Computed values

We ran HSE06 hybrid DFT on a Si vacancy with added H near the interface of nitrided SiO2 on 4H-SiC(11-20) (2.2 Å deep in the 4H-SiC, measured from interface 1) (remark: one site in one model; a metastable level; the passivant doesn't stay bonded at the defect; the defect moves or rebonds away from this site; includes a wider rearrangement of the stack; its depth differs with its charge; this method missed its lab check) and found that its (+2/+1) charge transition level above the VBM of 4H-SiC is 1.27 eV.